First-principles data

tetragonal KCo₂As₂ (potassium cobalt arsenide) [I4/mmm]
functional: LDA
electronic DOS in a window of about ±0.2 eV centered on the Fermi energy: 0.497 states/eV per atom

hexagonal MgHf₄InC₂ (magnesium hafnium indium carbide) [P6̄m2]
functional: r2SCAN+D3(BJ)-ATM
electronic DOS in a window of about ±0.2 eV centered on the Fermi energy: 0.425 states/eV per atom